According to r2SCAN, Tc2N (P63/mmc, hexagonal) has a bulk modulus of 366 GPa.
At the r2SCAN level, Sc2CdO4 (Pnma, orthorhombic) shows a bulk modulus of 170 GPa.
At the Boltzmann equation in PET-MAD, on a structure that the potential relaxed and DFT didn't level, ZnPd3O7 (C2/m) (temperature: 300) shows a coherence (tunnelling) conductivity normalised to total κ_L at 300 K (BTE, MLIP force constants) of 2.00 %, a four-phonon scattering fraction for heat-carrying phonons at 300 K (BTE, MLIP) of 13.0 %, a phonon MFP at 50% of cumulative κ_L at 300 K from the Boltzmann transport equation with an MLIP of 67.0 nm, a lattice contribution to the a-axis thermal conductivity at 300 K (MLFF + BTE) of 15.42 W/m-K, a lattice contribution to the thermal conductivity along b at 300 K (Boltzmann transport, ML interatomic potential) of 26.79 W/m-K and a lattice contribution to the c-axis thermal conductivity at 300 K from Boltzmann transport theory with a machine learning potential (MLP) of 17.58 W/m-K.
At the r2SCAN level, ordered Hf0.5Zr0.5O2 (P4/nbm, tetragonal) shows a ρ_calc of 8.33 g/cc and an E_coh of 7.63 eV per atom.